Computed values

GdCd2Sn [P4/mmm], (001) surface / r2SCAN meta-GGA / surface energy 0.75 J/m2
CoIn3Al8Sb12 [P1], (01-1) surface / r2SCAN+rVV10 / surface energy 0.79 J/m2
DyBiTe3 [No. 160] / HSE06+D3 (remark: 4f levels left out) / calculated band gap 1.10 eV
lutetium dodecaboride [No. 225], (331) surface plane / r2SCAN meta-GGA / work function 4.05 eV; vs experiment: LuB12 (phase not stated): work function 4.3 eV (compact sample, effective value at 1900 K, thermionic emission)
Zn4Se3S [No. 215] / r2SCAN meta-GGA / volume 21.9 Å³/atom
RuMo7Se16 [No. 1] / r2SCAN+rVV10 / volume 20.7 Å³/atom
Mg3ZnTe4 [P-43m], Ag on Zn's site / r2SCAN+rVV10, against HSE06's band edges / defect's acceptor level, above the valence-band top 0.82 eV / defect's deepest level, from the nearer band edge 0.82 eV
sodium trivanadate [No. 11] / r2SCAN meta-GGA / density 3.22 g/cm³ / energy above competing phases 21 meV/atom / cohesive energy 5.63 eV/atom
Cu2HgSnTe4 [No. 121] / r2SCAN meta-GGA / shear modulus 20 GPa / Young's modulus 54 GPa
Zr2GeN [No. 194], dilute-limit Ni incorporation / r2SCAN meta-GGA / heat of solution of Ni 0.51 eV / heat of solution of Ni at saturation 1.32 eV / change of volume by one atom of Ni -1.1 Å³
Bi3InSe6 [No. 160] / vdW-DF-cx / density 7.35 g/cm³ / energy above competing phases 0 meV/atom
1T-zirconium disulphide [No. 164] / the single-layer tool (HSE06, on r2SCAN+D4's structure) / band gap of a free layer in HSE06 2.04 eV
Zn8Ga15ZrO32 [No. 166] / r2SCANh / density 6.14 g/cm³ / energy above competing phases 50 meV/atom
Sr3Bi2Se6 [No. 63] / r2SCAN meta-GGA / formation energy -1.45 eV/atom
TlAuBr3 [No. 36] / HSE06+D3 / calculated band gap 0.00 eV
SrPt3O6 [Cmmm] / r2SCAN meta-GGA / formation energy -1.17 eV/atom